Computed values

Crystal, Space group, Case, Method, Result
Ge₇Sb, "R3m, #160", -, DFT-LDA, calculated band gap 0.0 eV
RbScTl2I6, R3, "neutral Sc-on-Tl antisite (site 2 of 2), 30-atom cell, from the pure elements", r2SCAN meta-GGA, formation energy 0.2 eV
Pb₄SSe₃, "C2/m, #12", "(010) slab, 10.7 Å film", HISS, calculated band gap 0.9 eV
BaScAuSe₃, "P2₁/m, #11", "(010) slab, 8.1 Å film", TASK, VBM depth below vacuum 4.9 eV